Computed values

## amorphous phase of In-Ga-Zn-O with 1:4:1 cation stoichiometry, Ga atom (bonded to 4 O; 3.82 Å from the defect) at an O vacancy holding one H (charge -1; as H on metal; the missing O was bonded to 2 Ga and 1 Zn; nearest metals Ga at 1.5 Å, Ga at 1.5 Å, Zn at 2.1 Å, Zn at 3.5 Å and Zn at 3.6 Å)
HSE06 on r²SCAN geometries results
remark: such values missed their lab check; a learned potential made the glass; metals trap two of the electrons, and in HSE06 such forms are almost never as stable as charge +1
⁷¹Ga C_Q: 22.5 MHz

## amorphous ternary oxide containing gallium and zinc in a mole ratio of 2 to 1, Ga atom (bonded to 4 O; 3.50 Å from the defect) at an O vacancy with one H 3.5 Å away (charge -1; as H on metal; the missing O was bonded to 2 Ga and 1 Zn; the metals nearest to the vacant site are Ga at 1.3 Å, Ga at 1.8 Å, Zn at 2.1 Å, Ga at 3.2 Å and Ga at 3.5 Å)
r2SCAN meta-GGA results
remark: such values missed their lab check; a learned potential made the glass; metals trap two of the electrons
⁷¹Ga C_Q: -14.6 MHz
asymmetry parameter of the nuclear quadrupole interaction: 0.81

## amorphous ternary oxide containing indium and gallium in a mole ratio of 1 to 5, Ga atom (bonded to 4 O at 1.81 to 1.86 Å) (the lower in coupling of 2 such), sample 3, generated by quenching, no defect introduced
r²SCAN with semicore states results
remark: such values missed their lab check; a learned potential made the glass
⁷¹Ga C_Q: -17.9 MHz

## amorphous ternary oxide containing gallium and zinc in a mole ratio of 5 to 1, Ga atom (bonded to 4 O; 2.91 Å from the defect) at an O vacancy (charge +2; the missing O was bonded to 3 Ga; nearest metals Ga at 1.8 Å, Ga at 2.4 Å, Ga at 2.6 Å, Ga at 2.9 Å and Ga at 3.3 Å)
HSE06 on r²SCAN geometries results
remark: such values missed their lab check; a learned potential made the glass; includes a lasting rearrangement of the glass
⁷¹Ga C_Q: 26.4 MHz